DFT results

1. PtCu2 (space group P21/m), (010) surface, 6.8 Å film: r2SCAN density of electronic states g(E) within roughly 0.2 eV on either side of the Fermi level 0.458 states/eV per atom